Calculated properties

| Crystal | Space group | Case | Method | Remark | Surface energy [J/m2] |
|---|---|---|---|---|---|
| tetragonal Ti$_{2}$PtSi$_{2}$(100) surface | P4/mbm | 15.4 Å film | WC | doubtful: it includes the strain energy of another functional's geometry | 2.30 |
| tetragonal Ti$_{4}$WGe$_{3}$(101) surface | I4/mcm | 11.3 Å film | HSE12s | doubtful: it includes the strain energy of another functional's geometry | 2.11 |
| ThZn4 | I4/mmm | (100) surface, 6.3 Å film | PET-OMat-S (machine-learned potential) | - | 1.19 |
| V5Cu | Cmmm | (010) surface, 12.0 Å film | vdW-DF-cx | - | 3.43 |
| tetragonal Hf$_{4}$ZrC$_{5}$(110) surface | I4/mmm | 6.9 Å film | PET-OMat-S (machine-learned potential) | - | 1.71 |
| trigonal Li$_{2}$TiN$_{2}$(11$\bar{2}$0) surface | P$\bar{3}$m1 | 9.1 Å film | rev-vdW-DF2 | doubtful: it includes the strain energy of another functional's geometry | 1.70 |
| cubic Sr$_{2}$Ca$_{6}$Ir(111) surface | Fm$\bar{3}$m | 13.0 Å film | DFT-PBEsol | - | 0.41 |
| cubic CaInF$_{6}$(001) surface | Fm$\bar{3}$m | 4.3 Å film | DFT (LDA) | doubtful: it includes the strain energy of another functional's geometry | 0.47 |
| tetragonal NbW$_{4}$Mo$_{5}$(110) surface | P4/mmm | 8.9 Å film | DFT-PBEsol | - | 3.24 |
| tetragonal Mg$_{2}$CdZnSe$_{4}$(100) surface | I$\bar{4}$2m | 11.8 Å film | DFT-HSE06 | - | 1.06 |
| cubic TaW(311) surface | Fd$\bar{3}$m | 3.9 Å film | EAM (force field) | - | 2.81 |
| rhombohedral Ta$_{2}$W$_{3}$(10$\bar{1}$1) surface | R$\bar{3}$m | 15.0 Å film | EAM (force field) | - | 2.88 |
| KAg2PSe4 | I-42m | (100) surface, 13.7 Å film | r²SCAN+rVV10 | - | 0.30 |
| rhombohedral KBiTe$_{2}$(10$\bar{1}$0) surface | R$\bar{3}$m | 5.2 Å film | DFT (LDA) | doubtful: it includes the strain energy of another functional's geometry | 0.56 |
| monoclinic RhAu$_{3}$Cu$_{4}$(100) surface | C2/m | 6.0 Å film | r²SCAN+SOC | doubtful: it includes the strain energy of another functional's geometry | 1.61 |
| tetragonal LaRhNiSnSb(100) surface | P4/nmm | 8.8 Å film | HSE12s+SOC | doubtful: it includes the strain energy of another functional's geometry | 1.09 |